{"compound": "Ca₃Ni₈Pt", "space_group": "R3̄m, rhombohedral", "method": "PBEsol", "theoretical band-gap energy [eV]": 0.00}
{"compound": "zircon-type titanium orthosilicate", "method": "HSE06", "theoretical band-gap energy [eV]": 4.44}
{"compound": "SbO(AsO₄)", "space_group": "P2₁2₁2₁, orthorhombic", "method": "HSEsol", "theoretical band-gap energy [eV]": 4.15}
{"compound": "HfW7", "space_group": "Im-3m", "method": "r2SCAN", "theoretical band-gap energy [eV]": 0.00}
{"compound": "Sr2La2MgTi3O12", "space_group": "P1", "method": "HSE06", "theoretical band-gap energy [eV]": 3.79}
{"compound": "LuTaN2", "space_group": "P63/mmc", "method": "r2SCAN", "theoretical band-gap energy [eV]": 0.00}
{"compound": "Ba₂Mg(BO₃)₂", "space_group": "R3̄m, rhombohedral", "method": "HSE06", "theoretical band-gap energy [eV]": 6.61}
{"compound": "B3 beryllium sulphide", "method": "DD-r²SCANH", "theoretical band-gap energy [eV]": 4.79, "experimental value": "band gap = 5.5 eV"}